{"compound": "Ti5Ge3", "space_group": "P6_3/mcm, No. 193", "system": "Mg on the Ti site (8-fold site), 1 in 20", "method": "PBEsol", "lattice constant a [Å]": 7.500, "lattice constant c [Å]": 5.177, "mean distance from the doped site to its 8 nearest neighbours [Å]": 2.671, "change in volume per atom [%]": 0.591}
{"compound": "OsPAs", "space_group": "Pmn2_1, No. 31", "system": "Te on the As site, 1 in 8", "method": "PBE", "lattice constant a [Å]": 3.036, "lattice constant b [Å]": 5.338, "lattice constant c [Å]": 6.108, "mean distance from the doped site to its 4 nearest neighbours [Å]": 2.602, "change in volume per atom [%]": 2.215}
{"compound": "ordered Sn0.5Ge0.5Se2", "space_group": "C2/m, No. 12", "method": "PBE+D3(BJ)", "lattice constant a [Å]": 13.47, "lattice constant b [Å]": 3.735, "lattice constant c [Å]": 6.466, "density [g/cm³]": 5.866, "mean distance to the nearest neighbour [Å]": 2.612, "β of the conventional cell [°]": 118.1}
{"compound": "Ca3Cu2O4Cl2", "space_group": "I4/mmm, No. 139", "method": "PBE", "lattice constant a [Å]": 3.869, "lattice constant c [Å]": 22.15, "density [g/cm³]": 3.829, "mean distance to the nearest neighbour [Å]": 2.256, "shortest distance between two atoms [Å]": 1.936, "expt.": "a = 3.863 Å (powder)"}
{"compound": "CrTiHfN3", "space_group": "Imm2, No. 44", "method": "PBE", "lattice constant a [Å]": 3.072, "lattice constant b [Å]": 4.366, "lattice constant c [Å]": 9.132}
{"compound": "MnNiCl4", "system": "sheet", "method": "PBEsol", "lattice constant a [Å]": 3.512, "lattice constant b [Å]": 6.090, "height between the outermost atoms [Å]": 2.740}
{"compound": "ordered Mg0.75Zn0.25O", "space_group": "R-3m, No. 166", "method": "PBE", "lattice constant a [Å]": 3.022, "lattice constant c [Å]": 29.55, "density [g/cm³]": 4.313, "mean distance to the nearest neighbour [Å]": 2.127, "shortest distance between two atoms [Å]": 2.114}
{"compound": "YSc2In2N5", "space_group": "I4mm, No. 107", "system": "Ti on the Sc site (site 2 of 2), 25% Ti", "method": "PBEsol", "lattice constant a [Å]": 3.278, "mean distance from the doped site to its 6 nearest neighbours [Å]": 2.259, "change in volume per atom [%]": -0.654}
{"compound": "Al2CS", "space_group": "R3m, No. 160", "system": "P on the C site, under -3.6% of biaxial strain in the (0001) plane (on the ordered crystal's own axes), 1 in 7", "method": "PBE", "lattice constant a [Å]": 3.332, "lattice constant c [Å]": 18.67, "mean distance from the doped site to its 4 nearest neighbours [Å]": 2.274, "change in volume per atom [%]": 0.876}
{"compound": "ZrSn2S6", "system": "sheet", "method": "PBE", "lattice constant a [Å]": 3.689, "lattice constant b [Å]": 19.34, "height between the outermost atoms [Å]": 2.970}
{"compound": "TiSnS3Se", "space_group": "P3m1", "system": "Br substituting for Se, 1 in 4", "method": "r2SCAN+D3(BJ)", "lattice constant a [Å]": 3.578, "lattice constant c [Å]": 11.96, "mean distance from the doped site to its 3 nearest neighbours [Å]": 2.689, "change in volume per atom [%]": 0.254}
{"compound": "Mo4S7Te", "space_group": "Pm", "system": "Re substituting for Mo (site 3 of 4), 25% Re", "method": "PBE+D3(BJ)", "lattice constant a [Å]": 5.502, "lattice constant b [Å]": 3.154, "lattice constant c [Å]": 12.43, "mean distance from the doped site to its 6 nearest neighbours [Å]": 2.498, "change in volume per atom [%]": -1.009}